Calculated properties

## low-cristobalite SiO2(101) (single-silanol coverage: 4.9 nm⁻²), band of the rock of CH3 bonded to N (mixed with the antisymmetric N-C stretch of CH3 bonded to N; the 3rd highest in wavenumber of 3 such; 2 modes per cell) at the reacting site after the step Zr-O-H* + Hf(NMe2)4 → Zr-O-Hf(NMe2)3* + HNMe2 (earlier: ZrCl4 binds at O-H and loses Cl as HCl, then H2O replaces the grafted group's Cl with OH, releasing HCl (three times)), lateral cell size 1.6 nm²
r2SCAN+rVV10 results
remark: not checked against measurements; the product may have lower forms
infrared intensity (per cell, field normal to the surface): 7.1 km/mol

## clean Mo(110), band of the torsion of CH3 bonded to three Mo (mixed with the rock of CH3 bonded to three Mo; one mode per cell) at the reacting site after the step AlMe3 → AlMe2* + Me*, lateral cell size 1.1 nm²
r2SCAN+rVV10 results
remark: not checked against measurements; the product may have lower forms
infrared intensity (per cell, field normal to the surface): 0.0 km/mol

## clean Ru(0001), band of the antisymmetric stretch of H bonded to Ru and Si (mixed with the symmetric stretch of H bonded to Ru and Si; bend of SiH bonded to three Ru; one mode per cell) at the reacting site before the step Cl* + SiH3* → SiH3Cl (earlier: SiH3Cl dissociates at its bond to Cl), lateral cell size 1.0 nm²
r2SCAN+rVV10 results
remark: not checked against measurements
infrared intensity (per cell, field normal to the surface): 1.3 km/mol

## amorphous InGaZnO4 with 6.9 OH per nm², band of the bend of OH bonded to Hf and In (the lower in wavenumber of 2 such; one mode per cell) at the reacting site before the step O-H* + O-HfCl3* → (O)2HfCl2* + HCl (earlier: HfCl4 binds at O-H and loses Cl as HCl), 1.2 nm² cell
rev-vdW-DF2 results
remark: not checked against measurements; one small patch, and a learned potential made the glass
infrared intensity (per cell, field normal to the surface): 48 km/mol

## hydroxylated monoclinic HfO2(-111), with 2.3 terminal OH and 2.3 bridging OH per nm², band of the bend of OH bonded to two Hf (the highest in wavenumber of 4 such; one mode per cell) at the reacting site after the step O-H* + Si(nPr)Cl3 → O-Si(nPr)Cl2* + HCl, 1.3 nm² cell
PBEsol results
remark: not checked against measurements; the product may have lower forms
infrared intensity (per cell, field normal to the surface): 1.1 km/mol

## Si(100)-(2×1), with one NH2 and one H on each dimer, and every NH2 on the same side of the row, band of the Si-N stretch of NH2 bonded to Si (3 modes per cell) at the reacting site after the step N-H* + MoO2Cl2 → N-MoO2Cl* + HCl, 1.2 nm² cell
PBEsol results
remark: not checked against measurements; the product may have lower forms
infrared intensity (per cell, field normal to the surface): 6.7 km/mol

## clean Cu(111), band of the C-O stretch of CO bonded to Mo (the higher in wavenumber of 2 such; one mode per cell) at the reacting site after the step Mo(CO)6 → Mo(CO)5* + CO*, lateral cell size 0.9 nm²
rev-vdW-DF2 results
remark: not checked against measurements; the product may have lower forms
infrared intensity (per cell, field normal to the surface): 630 km/mol

## (0001) face of beta-Si3N4 carrying 6.0 NH2 sites and 6.0 NH sites per nm², band of the bend of NH bonded to two Si (mixed with the antisymmetric Si-N stretch of NH bonded to two Si; the 2nd highest in wavenumber of 3 such; one mode per cell) at the reacting site after the step N-H* + B2H6 → N-B2H5* + H2, lateral cell size 1.5 nm²
rev-vdW-DF2 results
remark: not checked against measurements; the product may have lower forms
infrared intensity (per cell, field normal to the surface): 11 km/mol

## clean Ir(111), band of the in-plane vibration of H bonded to three Ir (the higher in wavenumber of 2 such; one mode per cell) at the reacting site before the step OMe* + H* → MeOH (earlier: MeOH dissociates at a bond to H), lateral cell size 1.0 nm²
PBEsol results
remark: not checked against measurements
infrared intensity (per cell, field normal to the surface): 0.0 km/mol

## hydroxylated (0001) surface of α-Al2O3 at a bridging OH coverage of 15.3 nm⁻², band of the bend of CH bonded to two C and Ru (mixed with the C-C stretch of CH bonded to two C and Ru; the 4th highest in wavenumber of 7 such; 2 modes per cell) at the reacting site after the step Ru(chd)(CO)3 → Ru(chd)(CO)2* + CO (chd = 1,3-cyclohexadiene), lateral cell size 1.4 nm²
r2SCAN+rVV10 results
remark: not checked against measurements; the product may have lower forms
infrared intensity (per cell, field normal to the surface): 6.9 km/mol

## Ge(100)-(2×1):H,SH (one of each per dimer, SH at the same end of every dimer in a row), band of the antisymmetric C-H stretch of CH3 bonded to N (the higher in wavenumber of 2 such; 3 modes per cell) at the reacting site after the step S-H* + Hf(NMe2)4 → S-Hf(NMe2)3* + HNMe2, lateral cell size 1.3 nm²
r2SCAN+rVV10 results
remark: not checked against measurements; the product may have lower forms
infrared intensity (per cell, field normal to the surface): 3.4 km/mol

## clean h-La2O3(0001) surface, band of the Hf-O stretch of O bonded to Hf and two La (one mode per cell) at the reacting site after the step HfCl4 → HfCl3* + Cl*, lateral cell size 1.2 nm²
PBEsol results
remark: not checked against measurements; other bonds also changed, which the equation doesn't show; the product may have lower forms
infrared intensity (per cell, field normal to the surface): 100 km/mol